half-Heusler BiNiSc (F$\bar{4}$3m) by WC -> polycrystalline shear modulus in the Voigt-Reuss-Hill approximation 60.18 GPa, aggregate Young's modulus Y (VRH) 150.8 GPa, elastic stiffness c11 189.4 GPa, elastic stiffness c12 57.80 GPa, elastic stiffness c44 56.69 GPa
Al$_{2}$MnW (P4/mmm) by PET-OMat-S (machine-learned potential) -> polycrystalline shear modulus in the Voigt-Reuss-Hill approximation 72.18 GPa, aggregate Young's modulus Y (VRH) 184.2 GPa, elastic stiffness c11 178.8 GPa, elastic stiffness c12 94.77 GPa, elastic stiffness c13 120.4 GPa, elastic stiffness c33 226.2 GPa
magnesium germanium nitride (MgGeN$_{2}$) (P3m1) by PET-OMat-S (machine-learned potential) -> polycrystalline shear modulus in the Voigt-Reuss-Hill approximation 70.91 GPa, aggregate Young's modulus Y (VRH) 179.0 GPa, elastic stiffness c11 227.9 GPa, elastic stiffness c12 89.87 GPa, elastic stiffness c13 52.28 GPa, elastic stiffness c33 284.0 GPa
As$_{2}$In$_{6}$PSb$_{3}$ (P31m) by SevenNet-l3i5 (machine-learned potential) -> polycrystalline shear modulus in the Voigt-Reuss-Hill approximation 16.85 GPa, aggregate Young's modulus Y (VRH) 44.67 GPa, elastic stiffness c11 66.29 GPa, elastic stiffness c12 33.06 GPa, elastic stiffness c13 28.65 GPa, elastic stiffness c33 71.05 GPa